Calculations on Mg at the coincidence boundary between Ru (0001) and WC-prototype TaN (0001) terminated by N (one solute atom per 1.01 nm², with TaN strained 2.2% and 2.2% to fit a 16:13 surface-cell match at 13.9° rotation) with r2SCAN (remark: not checked against measurements; an idealized interface, with no sites tried inside the TaN; the fracture surfaces are metastable) yield an E_seg^FS, solute from a bulk substitutional site in Ru to the Ru fracture surface (negative = binding) of -1.67 eV. Calculations on the band of the bend of OH bonded to two Hf (mixed with the Hf-O stretch of OH bonded to Hf; the 5th highest in wavenumber of 7 such; one mode per cell) at the reacting site before the step O-H* + O-Hf(OH)3* → (O)2Hf(OH)2* + H2O (earlier: HfCl4 binds at O-H and loses Cl as HCl, then H2O replaces the grafted group's Cl with OH, releasing HCl (three times)) on hydroxylated (-111) face of monoclinic-phase HfO2 with singly coordinated OH at 2.3 nm⁻² and bridging OH at 2.3 nm⁻² (simulation cell of 1.3 nm²) with rev-vdW-DF2 (remark: not checked against measurements) yield an out-of-plane IR intensity per cell of 110 km/mol. With r2SCAN, we obtain for Mn-doped β-Ga2O3 (C2/m, 4.17% of Ga sites substituted, 1.6×10²¹ cm⁻³) (periodic array of neutral dopants, site beside 6 O, at the undoped r2SCAN lattice, third-lowest competing form, moved to the site beside 4 O, site symmetry m) (remark: not checked against measurements) an energy relative to the preferred form with site symmetry m of 0.63 eV, an interatomic distance from Mn averaged over its first nearest neighbors (1NN) of 1.875 Å, a min. NN distance of Mn of 1.812 Å, a largest distance from Mn to a nearest neighbor of 1.914 Å, a Mn displacement from the substitutional site of 0.19 Å and a supercell magnetic moment per dopant atom of 4 μ_B. Calculations on the etch step *RuCl3 + *Cl → RuCl4(g) (the Ru is an adatom, and takes Cl from the terrace) on RuAl(110), terrace coverage 4.0 Cl/nm² (cell area 1.00 nm²) with r2SCAN+rVV10 (remark: not checked against measurements; a structure isn't fully relaxed; r2SCAN+rVV10's magnetism here may be an artefact; the open-shell product is less sure) yield a ΔE_rxn including desorption of the products of 5.63 eV and a desorption energy (E_des) of the gas-phase product of 6.13 eV. Calculations on the band of the antisymmetric N-C stretch of CH3 bonded to N (the higher in wavenumber of 2 such; one mode per cell) at the reacting site after the step O-H* + SiMe2(NMe2)2 → O-SiMe(NMe2)2* + CH4 on SiO2(101) (α-cristobalite, 4.9 single silanols/nm²) (simulation cell of 1.6 nm²) with r2SCAN+rVV10 (remark: not checked against measurements; the product may have lower forms) yield an out-of-plane IR intensity per cell of 11 km/mol. With rev-vdW-DF2, we obtain for gaseous Cr(C11H10)(CO)3 (C11H10 has SMILES C1=CC2CC1c1ccccc12) (from the crystal with space group Pna21, 4 formula units per primitive cell) a dipole moment of 6.54 D, a harmonic wavenumber of the lowest-frequency vibrational mode of 22 cm^-1 and an average Cr–C bond length of 2.086 Å. Calculations on a Mn_Ga center in zinc-blende gallium monophosphide (net spin moment: 4 μB for charge 0, 5 μB for charge -1) with r2SCAN (remark: such values missed their lab check) yield a Franck–Condon shift d_FC in charge state 0, from the geometry of charge state -1 of 0.08 eV, a HR factor, q = 0, starting at the q = -1 geometry of 3.8, an accepting-mode phonon energy ħΩ for charge state 0, along the 0/-1 configuration coordinate of 17 meV, a Franck–Condon shift d_FC in charge state -1, from the geometry of charge state 0 of 0.10 eV, a HR factor, q = -1, starting at the q = 0 geometry of 4.2 and an accepting-mode phonon energy ħΩ for charge state -1, along the 0/-1 configuration coordinate of 19 meV. Calculations on P-substituted 2H-MoTe2 (P63/mmc, 1% of Te replaced, N_P = 2.6×10²⁰ cm⁻³) (layered bulk, periodic dopants (q = 0), undoped r2SCAN+rVV10 cell, w/o SOC) with r2SCAN on r2SCAN+rVV10 geometries (remark: not checked against measurements) yield a supercell magnetic moment per dopant atom of 0.98 μ_B, an atom-resolved magnetic moment M(P) of 0.17 μ_B and a spin magnetic moment on the atoms coordinating P of 0.18 μ_B. Calculations on layered hexagonal (held flat) GaN with Zn on 16.7% of the cation sites and Hf on 16.7% of the cation sites (clamped to the wurtzite phase's (0001) plane at 0% biaxial strain, one quasi-random Ga32Zn8Hf8N48 cell) with HSE06 on r2SCAN+rVV10 geometries (remark: not checked against measurements) yield a valence band offset (this phase's VBM minus the wurtzite film's, aligned on the anions) of 0.17 eV and a conduction band offset (this phase's CBM minus the wurtzite film's, aligned on the anions) of 0.18 eV. Calculations on the ligand transfer F* + AlCl(CH3)2 → Cl* + AlF(CH3)2, which hands Cl to a top Sc atom (originally bonded to 6 F) on ScF3(100) at its sixfold site (1.62 nm² cell) with r2SCAN+rVV10 yield an atomic charge of the reacting Sc atom at the transition state from Bader analysis of 2.28 e, an atomic charge of the reacting F atom at the transition state from Bader analysis of -0.89 e, an atomic charge of the reacting Al atom at the transition state from Bader analysis of 2.49 e and an atomic charge of the reacting Cl atom at the transition state from Bader analysis of -0.70 e. With LAK on r2SCAN geometries, we obtain for an H atom (neighbours Zn at 1.60 Å (which has 3 O), Zn at 1.89 Å (4 O); nearest O at 2.78 and 2.78 Å) at an O vacancy holding one H (charge 0; as H on metal; the missing O was bonded to 1 Ga and 2 Zn; nearest metals Zn at 1.7 Å, Ga at 1.8 Å, Zn at 2.1 Å, Zn at 3.1 Å and Zn at 3.2 Å) in a-In–Ga–Zn–O with cation ratio In:Ga:Zn = 1:1:4 (remark: a learned potential made the glass; it may ionize in a larger cell; this form is never the stable one in HSE06) a s-channel spin population in the atom's projector augmented-wave sphere of 0.036 electrons. With B3LYP-D4/C-PCM with no outer waters, we obtain for [Fe(NO3)2(H2O)3] in aqueous solution (pentagonal bipyramidal, quintet, ligand bound by 4 O; ligand, in any protonation state: nitrate) a highest harmonic frequency of 3831 cm^-1. With HSE06 ΔSCF on r2SCAN+rVV10 geometries, we obtain for a surface O atom (bonded to H and 3 La, and to Mo of the adsorbate; donating an H bond to Cl; 0.1 Å below the adsorbate-free surface's top heavy atom) beside intact adsorbed MoO2Cl2 on hydroxylated hexagonal La2O3(0001) (10.0 OH/nm²) (0.83 nm⁻² coverage) (remark: its lab check passed, but had no case like this; one of several forms of this termination; the surface is metastable, as it has a lower form; partly dissociated, with a bond stretched by over 18%; a bond of the surface opens; a little less sure, as it converged slowly) an O 1s BE (vs. E_vac of the adsorbate-free surface, one-point calibration to experiment) of 534.54 eV. Calculations on AlI3 on the Al/Sc-terminated (111) surface of Al3Sc at an initial N(CH3)2 coverage of 4.3 nm⁻² (A = 1.16 nm²) with optB88-vdW//rev-vdW-DF2 (remark: the same calculation in rev-vdW-DF2 missed its lab check on clean surfaces; an adsorbed state may be short-lived; it binds differently on the clean surface) yield a change in E_ads with respect to the pristine surface (positive = less strongly bound) of 1.60 eV. With r2SCAN, we obtain for a Ga atom (bonded to 4 O; 3.63 Å from the defect) (the higher in coupling of 2 such) at an O vacancy holding one H (charge -1; as H on metal; the missing O was bonded to 3 Ga; nearest metals Ga at 1.6 Å, Ga at 1.8 Å, Ga at 2.5 Å, Ga at 3.4 Å and Ga at 3.6 Å) in amorphous indium-gallium oxide (1:5 In:Ga) (remark: such values missed their lab check; a learned potential made the glass; metals trap two of the electrons, and in HSE06 such forms are almost never as stable as charge +1) a ⁷¹Ga QCC (C_Q) of 33.0 MHz and an EFG tensor asymmetry of 0.54. With PBEsol, we obtain for the polar Pca2₁ phase of HfO2 with 6.25 cat.% Lu and compensating vacancies on 1.56% of O sites ((111) epitaxial film, biaxial strain of -2%, alloy modelled by one Hf30Lu2O63 SQS, spatially uniform switching where the spacer layers turn polar and the polar layers turn into spacers) (remark: not checked against measurements) a ferroelectric switching energy barrier of 57.8 meV per formula unit, an energy offset of the reversed-polarization state from the starting state, without dopant migration of 16.5 meV per formula unit and a P_sp (half the switching charge along c) of 54.2 μC/cm2. Calculations on an O atom (bonded to 1 In and 2 Zn at 1.90 to 2.11 Å) in a-In–Ga–Zn–O with cation ratio In:Ga:Zn = 2:1:3 (melt-quench model no. 4, without defects) with r2SCAN with semicore states (remark: such values missed their lab check; a learned potential made the glass) yield a ¹⁷O NMR quadrupolar coupling parameter C_Q of 3.50 MHz. With HSE06 ΔSCF on r2SCAN geometries, we obtain for a Ga atom (with a share of the trapped electrons; neighbours O at 1.85, 1.90 and 1.93 Å; nearest metal Ga at 2.53 Å; 3.07 Å from the defect) at an O vacancy holding one H (charge -1; as H on metal; the missing O was bonded to 2 Ga and 1 Zn; nearest metals Ga at 1.8 Å, Ga at 1.9 Å, Ga at 3.1 Å, Ga at 3.1 Å and Zn at 3.3 Å) in amorphous gallium-zinc oxide (2:1 Ga:Zn) (remark: not checked against measurements; a learned potential made the glass; metals trap two of the electrons; without the cell's charged background, about 0.2 eV higher per unit of positive charge) a Ga 2p chemical shift in binding energy, referenced to the average of all Ga sites in the defect-free film of -0.47 eV. With LAK on r2SCAN geometries, we obtain for an O atom (bonded to 1 In and 3 Zn; 3.53 Å from the defect) (the lower in coupling of 2 such) at an O vacancy holding one H (charge +1; as H on metal; the missing O was bonded to 4 Zn; nearest metals Zn at 1.9 Å, Zn at 1.9 Å, Zn at 2.4 Å, Zn at 3.1 Å and Zn at 3.2 Å) in amorphous In-Zn oxide (In:Zn = 1:2) (remark: such values missed their lab check; a learned potential made the glass) a ¹⁷O NMR quadrupolar coupling parameter C_Q of -1.37 MHz. Calculations on atomic N adsorbed on GaAs(100)-(2×2), ending in As dimers with one H each (adsorbate density 0.78 nm^-2) with r2SCAN+rVV10 (remark: not checked against measurements; at best metastable, as a reacted form is lower in r2SCAN+rVV10; a bond of the surface opens) yield an adsorption energy, negative when adsorption is favourable of -3.74 eV and an E_ad referenced to 0.5 N2 of 1.05 eV. Calculations on gaseous NiO2 (name: nickel dioxide) with binary-encounter-Bethe (BEB) theory on G0W0 levels//ωB97X-D3(BJ) (remark: not checked against measurements; a ground state's spin is unsure) yield a Maxwellian-averaged ionization rate coefficient at an electron temperature of 2 eV of 8e-17 m³/s, a Maxwellian-averaged ionization rate coefficient at an electron temperature of 3 eV of 8.3e-16 m³/s, a Maxwellian-averaged ionization rate coefficient at an electron temperature of 5 eV of 6.4e-15 m³/s and a Maxwellian-averaged ionization rate coefficient at an electron temperature of 10 eV of 3.7e-14 m³/s. Calculations on an O atom (bonded to 1 In and 2 Ga at 1.81 to 2.28 Å) (the higher in coupling of 2 such) in amorphous indium-gallium oxide (1:2 In:Ga) (melt-quench model no. 8, without defects) with LAK on r2SCAN geometries (remark: such values missed their lab check; a learned potential made the glass) yield a ¹⁷O NMR quadrupolar coupling parameter C_Q of 5.67 MHz. With HISS, we obtain for (V_S + H) near the interface of monolayer WS2 with an overlying amorphous HfO2 film (at a depth of 1.5 Å in single-layer WS2 from interface 1) (remark: one site in one model; not checked against measurements) a binding energy of H relative to a free H atom (positive if bound), charge state -2 before and after binding of 2.60 eV. Calculations on the As_N–Zn_Ga complex in alpha-gallium mononitride (energetically preferred configuration in each charge state) with DD-r2SCAN (remark: the spin is unsure; not checked against measurements) yield a (+/0) donor level above the valence band of 0.63 eV, a ∂(ε(+1/0) − E_VBM)/∂P of 3 meV/GPa and a pressure coefficient of the depth of the (+1/0) charge transition level below the conduction band edge of 35 meV/GPa. With PBEsol on r2SCAN geometries, we obtain for a-SiOₓ with x = 1.5 and one extra Co atom (net charge 0, mean of per-cell minimum-energy sites) (remark: not checked against measurements; the glass is a bond-switching model) an E_sol (ref. bulk Co) of 2.08 eV and a solution energy relative to an isolated Co atom of -3.74 eV. Calculations on the gas-phase protolysis Co(tmeda)Cl2 + (CH3)3CNH2 → Co((CH3)3CNH)(tmeda)Cl + HCl (tmeda: tetramethylethylenediamine) with ωB97M-V//ωB97X-D3(BJ) (remark: this method missed its lab check on transition metals' reaction enthalpies) yield a heat of reaction ΔH at 298 K of 128.8 kJ mol⁻¹, a Gibbs free energy of reaction at 100 °C and 1 bar of 141.1 kJ mol⁻¹, a Gibbs free energy of reaction at 200 °C and 1 bar of 145.0 kJ mol⁻¹, a Gibbs free energy of reaction at 300 °C and 1 bar of 148.8 kJ mol⁻¹ and a Gibbs free energy of reaction at 400 °C and 1 bar of 152.6 kJ mol⁻¹. Calculations on an excess Be atom in non-crystalline Cu50Ta50 (largest interstitial voids as initial sites, relaxed, arithmetic mean over sites) with RPBE on r2SCAN geometries (remark: not checked against measurements; a learned potential made the glass) yield an E_sol (ref. bulk Be) of -0.11 eV and a solution energy at the transition state of the lowest-barrier hop (bulk Be reference) of 0.54 eV. Calculations on the recoil ejection of H2O from the surface of clean amorphous InGaZnO4 after addition of HCl at 6.0 nm⁻² (COM kick to H2O along the outward normal, 1 O-Ga bond to slab, group's O at depth 1.87 Å from topmost atom, A_cell = 1.16 nm², T = 0 K) with PBEsol on r2SCAN geometries (remark: not checked against measurements; a learned potential made the glass) yield an energy to remove a neutral H2O fragment to infinity without any relaxation of 2.69 eV. With r2SCAN + transition-state theory, we obtain for H_i defect in amorphous In-Hf-Zn oxide, cation ratio In:Hf:Zn = 3:1:2 (model 3 (145 atoms/cell)) (remark: a learned potential made the glass; the activation energy is too high, to judge by measurements on In-Ga-Zn oxides) a log D (base 10, D in cm²/s) for the +1 charge state at 100 °C of -17.9, a log D (base 10, D in cm²/s) for the +1 charge state at 200 °C of -14.5, a log D (base 10, D in cm²/s) for the +1 charge state at 300 °C of -12.3 and a log D (base 10, D in cm²/s) for the +1 charge state at 400 °C of -10.8. Calculations on S on Si's site next to Se on Si's site in diamond cubic Si (space group Fd-3m) (charge +1, spin 1/2, about C3v symmetry, nucleus: Si with 3 Si at 2.33 to 2.35 Å and 1 Se at 2.41 Å, 4.77 Å from the atom with the most spin, mean of 3 alike) with PBEsol on HSE06 geometries (remark: probably depends on the cell's size; sensitive to the k-mesh) yield a Voronoi spin population of the atom of 0.040 electrons. Calculations on gaseous PMe2(tBu) (name: (tert-butyl)dimethylphosphine) with CCSD(T)//ωB97X-D3(BJ) (remark: not checked against measurements) yield an adiabatic IP of 7.59 eV. Calculations on a Ge monovacancy near the interface between GeO2 and Ge(001) (at a depth of 7.9 Å in the Ge from interface 1, site bound to 4 Ge, Fermi energy at the Ge valence band edge, Ge as reference state) with HSE06 (remark: one site in one model; not converged with the cell's size; not checked against measurements) yield a formation energy (q = +1) of 3.45 eV, a formation energy (q = -1) of 3.14 eV, a formation energy (q = -2) of 3.31 eV and a formation energy (q = -3) of 4.00 eV.